Calculations on As4Te4SeS (P2/m) with DFT (LDA) yield an electron band mass of 0.09 m0.
With DFT-PBEsol, we obtain for Sr2SeH2 (#139) (+2.25% shear, axes [110] and [001]) a lowest zone-center optical phonon frequency (negative if imaginary) of 96.37 cm-1, an ε_∞ (isotropic average) of 5.237 and a direction-averaged n(0) of 2.288.
With DFT-PBEsol, we obtain for PdTaS2 (#166) a c13 of 88.37 GPa, a c33 of 454.5 GPa, a c44 of 24.49 GPa, a direction-averaged Drude plasma frequency of 3.617 eV, an in-plane Drude plasma frequency of 4.108 eV and a Drude plasma frequency for light polarized along c of 2.344 eV.
Calculations on Ni2Cu3 (#12) with DFT-PBEsol yield a density of states within about 0.2 eV of the Fermi energy of 0.817 states/eV per atom.
With DFT-r2SCAN, we obtain for Bi2MgO4 (#12) a static dielectric constant ε_0 of 28.
With PET-OMat-S (machine-learned potential), we obtain for SnAgCsCl6 (#149) an atomic volume of 36 Å³ per atom.
Calculations on ZnIn2GeO6 (R-3) with DFT-PBEsol (remark: without LO-TO splitting) yield a highest-frequency Γ mode without LO–TO splitting of 663 cm-1.
Calculations on Zr5Ag (P4/mmm) with DFT-PBEsol yield an electrical resistivity at 300 K of 71 μΩ-cm.